First-principles data

With DFT (LDA), we obtain for Li4FeAs2 (space group Immm, No. 71) a magneto-crystalline anisotropy energy (MAE) per volume (positive values favour an easy axis) of 2.185 MJ/m³, a mL (most magnetic element) of 0.206 μ_B, a νH of 0.341, a longitudinal sound velocity vl (polycrystalline) of 2.925 km s⁻¹, a polycrystalline transverse sound velocity of 1.435 km s⁻¹ and a Debye temperature from elastic constants of 174.6 K.

With DFT-PBEsol, we obtain for FeRh2In (space group P4/mmm) a magneto-crystalline anisotropy energy (MAE) per volume (positive values favour an easy axis) of -1.717 MJ/m³, a mL (most magnetic element) of 0.052 μ_B and a νH of 0.393.